Simulation summary

Task: estimate the DFT-PBEsol result for Co at the coincidence interface of Rh(111) with N-terminated WC-type TaN(0001) (one solute atom per 1.00 nm², matched at 16:13 surface cells, rotated by 13.9°, TaN strained by 1.5% and 1.5%) (remark: not checked against measurements; an idealized interface, with no sites tried inside the TaN).
Answer: impurity segregation energy from substitutional solution in bulk rhodium, energetically most favourable site (negative if bound) -0.35 eV

Q: What does DFT-r2SCAN give for Re at the Σ5 (001) twist grain boundary in fcc Rh (substituting on the most open Rh site, one solute atom per 0.72 nm²) (remark: this method missed its lab check)?
A: The segregation energy ΔE_seg from a bulk Rh substitutional site (negative if bound) is 0.52 eV.